With GFN1-xTB (tight binding), we obtain for SnSi<sub>6</sub>C<sub>7</sub> in R3m, #160 a compression modulus of 201 GPa.
With WC, we obtain for the (0001) surface of hexagonal diamond Si in P63/mmc (12.7 Å film, hydrogen-capped) an EA of 3.87 eV.
With DFT (r2SCAN), we obtain for Rb<sub>2</sub>LiRhCl<sub>6</sub> (10-10) in P-3m1, #164 (17.9 Å slab) an ionization potential of 5.56 eV.
Calculations on Pb<sub>3</sub>SnO<sub>4</sub> in Pmm2, #25 with rev-vdW-DF2 yield a volume per atom of 19.8 Å³ per atom.
With DFT (LDA), we obtain for a sheet of NiCrO4 in C2/m (1 layer) a cleavage energy of 0.39 J/m².
Calculations on Zr<sub>4</sub>Al<sub>2</sub>CN in P-3m1, #164 with rev-vdW-DF2 yield an average DOS within approximately ±0.4 eV of the Fermi level of 0.378 states/eV per atom.
Calculations on CuPt-ordered In<sub>0.5</sub>Ga<sub>0.5</sub>P with PET-MAD-S 1.6 (machine-learned potential) yield a volume per atom of 23.0 Å³ per atom.
Calculations on NaBiO<sub>2</sub> (001) in P2<sub>1</sub>/m, #11 (19.4 Å slab) with HSEsol (remark: doubtful: the cells may differ in a second way, such as a distortion that only some of them made, so their differences needn't come from the stated change) yield a calculated E<sub>gap</sub> of 2.91 eV.
With DFT (PBE), we obtain for elpasolite Cs<sub>2</sub>KScCl<sub>6</sub> (110) (15.7 Å slab) an average nearest-neighbor distance ⟨d<sub>NN</sub>⟩ of 2.781 Å, a slab thickness between the outermost nuclei of 14.80 Å and a minimum interatomic distance of 2.423 Å.
Calculations on neutral Se<sub>S</sub> in MoTaS<sub>2</sub>Se<sub>2</sub> in P-6m2, #187 (simulation box of 24 atoms) with PBE+D3(BJ) (remark: doubtful) yield an average DOS within approximately ±0.4 eV of the Fermi level of 0.381 states/eV per atom.
Calculations on SmMn<sub>2</sub>Si<sub>2</sub> in I4/mmm, #139 (at a (001) biaxial strain of -3%, indices referred to the ordered structure's axes) with DFT (r2SCAN) (remark: doubtful) yield an average DOS within approximately ±0.4 eV of the Fermi level of 1.038 states/eV per atom and a degree of spin polarisation around E<sub>F</sub> of 33.78 %.
Calculations on graphite (C) in P63/mmc with rev-vdW-DF2 yield a min. optical phonon freq. at Γ (imag. as negative) of 46.48 cm⁻¹.